First-principles data

Au(C5H7O2)(H2O)3²⁺ (aq), square planar, singlet, ligand bound by 1 C; ligand, in any protonation state: acetylacetonate; ωB97M-V/SMD//B3LYP-D4 with no outer waters (remark: a structure keeps a stray imaginary mode); Wiberg bond index between Au and the ligand C atom: 0.68; minimum gold–water Wiberg bond index: 0.18; maximum Au–OH₂ Wiberg bond index: 0.38